[r2SCAN on r2SCAN+rVV10 geometries] In2O3(111) (bixbyite, fluorinated, bridging F at 3.4 nm⁻²), C atom (in C5HF6O2; bonded to H and 2 C) of reacted hexafluoroacetylacetone (enol) (split into C5HF6O2 (on In) and H (on O)), surface coverage 0.56 nm⁻² (remark: other products may be lower): ground-state Bader charge of C = 0.18 e, QTAIM charge of C in the presence of the core hole, including the hole's charge = -1.22 e, adsorbate's uptake of Bader electrons in response to core ionisation (overstates the charge transfer) = 0.16
[r2SCAN on r2SCAN+rVV10 geometries] clean (110) surface of tungsten, C atom (in CH3Al; bonded to 3 H and Al) of the adsorbed product of the step AlMe2* → AlMe* + Me* (earlier: AlMe3 monomer dissociates at its bond to Me), surface coverage 0.88 nm⁻² (remark: the product may have lower forms; a charge-transfer final state, so the main line may lie higher): QTAIM charge of C in the presence of the core hole, including the hole's charge = -1.38 e, adsorbate's uptake of Bader electrons in response to core ionisation (overstates the charge transfer) = 0.94
[r2SCAN on r2SCAN+rVV10 geometries] hydroxylated (-111) surface of monoclinic HfO2 with 2.3 terminal and 2.3 bridging OH groups per nm², C atom (in C6H17HfN3; bonded to 2 H, N and Hf) of the adsorbed product of the step O-Hf(NMe2)3* + O → O-Hf(NMe2)2(NMeCH2)* + OH (earlier: Hf(NMe2)4 binds at O-H and loses NMe2 as HNMe2), surface coverage 0.76 nm⁻² (remark: the product may have lower forms; less sure, as electrons probably drifted into a level that the hole pulls down): QTAIM charge of C in the presence of the core hole, including the hole's charge = -0.75 e, μ_spin(C) with the core hole = 0.20 Bohr magnetons, adsorbate's uptake of Bader electrons in response to core ionisation (overstates the charge transfer) = 0.22
[r2SCAN on r2SCAN+rVV10 geometries] bare RuAl(110) surface, C atom (bonded to H, 2 C and Ru, and to Ru of the surface) of intact adsorbed (2,4-dimethylpentadienyl)(ethylcyclopentadienyl)ruthenium, surface coverage 1.00 nm⁻² (remark: partly dissociated, with a bond stretched by over 18%): ground-state Bader charge of C = -0.28 e, QTAIM charge of C in the presence of the core hole, including the hole's charge = -1.20 e, adsorbate's uptake of Bader electrons in response to core ionisation (overstates the charge transfer) = 0.83
[r²SCAN] 4H-carborundum [P6_3mc], pair made of a substitutional Al impurity at the Si site and a substitutional Cl impurity at the C site (Al_{Si}–Cl_{C}), 4H, q = 0, Si site (4 × C at 1.89–1.90 Å) + C site (4 × Si at 1.88–1.90 Å): mean QTAIM charge q(C) of 3 atoms 2.4 Å from the centre of the defect = -2.79 e, mean QTAIM charge q(Si) of 2 atoms 2.8 Å from the centre of the defect = 2.71 e, q_Bader(Si) for one atom 3.2 Å from the defect center (lower of 2 distinct values at this distance) = 1.95 e, partial charge q from Bader analysis of one Si atom 3.2 Å away from the defect center, the higher in signed value of 2 types there = 2.75 e, mean QTAIM charge q(C) of 3 atoms 3.3 Å from the centre of the defect = -2.73 e, mean QTAIM charge q(Si) of 3 atoms 3.8 Å from the centre of the defect = 2.74 e
[r2SCAN on r2SCAN+rVV10 geometries] siloxane-bridged bare (0001) termination of α-quartz SiO2, C atom (in C3H8N; bonded to 2 H, C and N) of the adsorbed product of the step Hf(NEtMe)4 → Hf(NEtMe)3* + NEtMe*, surface coverage 0.70 nm⁻² (remark: the product may have lower forms): ground-state Bader charge of C = 0.17 e, QTAIM charge of C in the presence of the core hole, including the hole's charge = -0.78 e, adsorbate's uptake of Bader electrons in response to core ionisation (overstates the charge transfer) = 0.12
[r2SCAN on r2SCAN+rVV10 geometries] β-Si3N4(0001) slab terminated by 6.0 NH2 and 6.0 NH per square nanometer of surface, C atom (in a molecule with no bond to the surface; bonded to 2 H, N and C; one of 8 alike) of intact adsorbed Hf(NEt2)4, surface coverage 0.67 nm⁻²: ground-state Bader charge of C = 0.43 e, QTAIM charge of C in the presence of the core hole, including the hole's charge = -0.74 e, adsorbate's uptake of Bader electrons in response to core ionisation (overstates the charge transfer) = 0.05, highest minus lowest initial-state C 1s core-level shift (CLS) among like atoms = 0.47 eV
[r2SCAN on r2SCAN+rVV10 geometries] hydroxylated (0001) surface of wurtzite ZnO with 5.6 bridging OH groups per nm², C atom (bonded to 3 H and N; C-N 1.45 Å; one of 4 alike) of intact adsorbed Hf(NMe2)4, surface coverage 0.92 nm⁻² (remark: the slab has an unscreened polarization field; a bond of the surface opens): ground-state Bader charge of C = 0.35 e, QTAIM charge of C in the presence of the core hole, including the hole's charge = -0.75 e, adsorbate's uptake of Bader electrons in response to core ionisation (overstates the charge transfer) = 0.17, highest minus lowest initial-state C 1s core-level shift (CLS) among like atoms = 0.12 eV
[r2SCAN on r2SCAN+rVV10 geometries] Si(100)-(2×1), with one F on each dimer atom, C atom (in C5H2F6O2; bonded to O and 2 C, and to Si of the surface) of reacted hexafluoroacetylacetone (enol) (inserted into a surface Si-Si bond), coverage 0.85 per nm² (remark: other products may be lower): ground-state Bader charge of C = -0.01 e, QTAIM charge of C in the presence of the core hole, including the hole's charge = -0.71 e, adsorbate's uptake of Bader electrons in response to core ionisation (overstates the charge transfer) = 0.32
[r2SCAN on r2SCAN+rVV10 geometries] bare Ta(110), C atom (in CH3In; bonded to 3 H and In) of reacted InMe3 (split into CH3In (on Ta) and 2 × CH3 (on Ta)), coverage 0.81 per nm² (remark: other products may be lower): ground-state Bader charge of C = -0.35 e
[r2SCAN on r2SCAN+rVV10 geometries] hydroxyl-covered (0001) face of alpha-Al2O3 bearing 15.3 bridged OH groups per square nanometre, C atom (in a molecule with no bond to the surface; bonded to 3 H and C; one of 6 alike) of intact adsorbed Mo(NtBu)2(NMe2)2, surface coverage 0.73 nm⁻²: ground-state Bader charge of C = 0.03 e, QTAIM charge of C in the presence of the core hole, including the hole's charge = -1.10 e, adsorbate's uptake of Bader electrons in response to core ionisation (overstates the charge transfer) = 0.06, highest minus lowest initial-state C 1s core-level shift (CLS) among like atoms = 0.18 eV
[r2SCAN on r2SCAN+rVV10 geometries] bare CoSi2(111), ending in a Si-Co-Si trilayer, C atom (bonded to 3 H and C) of intact adsorbed HNEtMe, coverage 0.91 per nm²: ground-state Bader charge of C = 0.06 e